First-principles data

* 1T-titanium(IV) selenide (P3̄m1), point defect V_Se⁰, 27-atom supercell at -3.6% (0001) epitaxial strain: GFN1-xTB (tight binding) (remark: doubtful: it relaxed to a cell whose proportions differ from the given one's by over 8%) electronic DOS in a window of about ±0.4 eV centered on the Fermi energy 0.835 states/eV per atom